{"compound": "W(110) surface covered by half a monolayer of oxygen on triply coordinated sites in a (2×1) pattern", "system": "MoOCl4 adsorbed, surface cell area 1.13 nm²", "method": "optB88-vdW//r2SCAN+rVV10", "remark": "not checked against measurements; a structure isn't fully relaxed; includes a rearrangement of the surface", "molecular E_ads, negative for exothermic adsorption [eV]": -2.37}
{"compound": "clean TiN(100)", "system": "GaCl3 adsorbed on a full inhibitor layer of butanethiol (bound by BuSH → C4H9S* + ½ H2; 5.6 per nm²), less one molecule per cell,, surface cell area 1.78 nm²", "method": "r2SCAN+rVV10", "remark": "not checked against measurements; the reference layer relaxed to a lower form", "molecular E_ads, negative for exothermic adsorption [eV]": -0.52}
{"compound": "amorphous SiO2 with 4.1 OH per nm²", "system": "bis(hexafluoroacetylacetonato)copper adsorbed on a full inhibitor layer of (dimethylamino)trimethylsilane (bound by SiMe3(NMe2) + H* → SiC3H9* + C2H7N; 2.8 per nm²), 1.45 nm² cell", "method": "optB88-vdW//r2SCAN+rVV10", "remark": "not checked against measurements; crowded by its periodic images; one patch of a glass that a learned potential made; the slab has a lower form", "molecular E_ads, negative for exothermic adsorption [eV]": -1.16}
{"compound": "bare Ru(0001) slab", "system": "tricarbonyl(trimethylenemethane)ruthenium adsorbed on a full inhibitor layer of acetone (bound by acetone → C3H5O* + ½ H2; 4.4 per nm²), surface cell area 1.57 nm²", "method": "r2SCAN+rVV10", "remark": "not checked against measurements; it binds more strongly between the inhibitors", "molecular E_ads, negative for exothermic adsorption [eV]": -0.72}
{"compound": "bare Cu(111) slab", "system": "tricarbonyl(trimethylenemethane)ruthenium adsorbed on a full inhibitor layer of 1,2,4-triazole (bound by triazole → C2H2N3* + ½ H2; 5.4 per nm²), less one molecule per cell,, surface cell area 1.48 nm²", "method": "optB88-vdW//r2SCAN+rVV10", "remark": "not checked against measurements; the inhibitors move aside, over an unknown barrier", "molecular E_ads, negative for exothermic adsorption [eV]": -0.72}
{"compound": "amorphous Al2O3 surface with 7.2 F atoms per nm²", "system": "bis(ethylcyclopentadienyl)ruthenium adsorbed, surface cell area 1.11 nm²", "method": "HSE06-D3(BJ)//r2SCAN+rVV10", "remark": "not checked against measurements; one patch of a glass that a learned potential made; the slab has a lower form", "molecular E_ads, negative for exothermic adsorption [eV]": -1.38}
{"compound": "amorphous-like RuO2 layer on Ru(0001) with 3.8 surface OH per nm² (modelling Ru's native oxide)", "system": "tetrakis(dimethylamido)zirconium adsorbed, surface cell area 1.57 nm²", "method": "rev-vdW-DF2//r2SCAN+rVV10", "remark": "not checked against measurements; includes a change of the surface's moments; includes a rearrangement of the surface; its electronic state is in doubt; one patch of a glass that a learned potential made", "molecular E_ads, negative for exothermic adsorption [eV]": -3.10}
{"compound": "amorphous HfO2 with 6.7 OH per nm²", "system": "tetraisopropoxohafnium adsorbed on a full inhibitor layer of bis(dimethylamino)dimethylsilane (bound by SiMe2(NMe2)2 + H* → SiC4H12N* + C2H7N; 1.7 per nm²), 1.19 nm² cell", "method": "HSE06-D3(BJ)//r2SCAN+rVV10", "remark": "not checked against measurements; crowded by its periodic images; one patch of a glass that a learned potential made", "molecular E_ads, negative for exothermic adsorption [eV]": -1.15}
{"compound": "bare Mo(110)", "system": "MoCl5 adsorbed on a full inhibitor layer of CF3C2H4SH (bound by CF3C2H4SH → C3H4SF3* + ½ H2; 5.9 per nm²), 1.54 nm² cell", "method": "rev-vdW-DF2//r2SCAN+rVV10", "remark": "not checked against measurements", "molecular E_ads, negative for exothermic adsorption [eV]": -0.38}
{"compound": "amorphous Si3N4 with 4.3 NH2 and 4.3 NH per nm², carrying the product of Mo(MeCp)(CO)2(NO) → Mo(MeCp)(CO)(NO)* + CO", "system": "H2 adsorbed, 1.16 nm² cell", "method": "r2SCAN+rVV10", "remark": "not checked against measurements; one patch of a glass that a learned potential made; the reference surface relaxed to a lower form; the slab has a lower form", "molecular E_ads, negative for exothermic adsorption [eV]": -0.09}
{"compound": "bare cubic TaN(100), distorted", "system": "MoOF4 adsorbed, 1.54 nm² cell", "method": "rev-vdW-DF2//r2SCAN+rVV10", "remark": "not checked against measurements; a structure isn't fully relaxed; its electronic state is in doubt; the ideal slab's distortion is peculiar to this cell", "molecular E_ads, negative for exothermic adsorption [eV]": -5.60}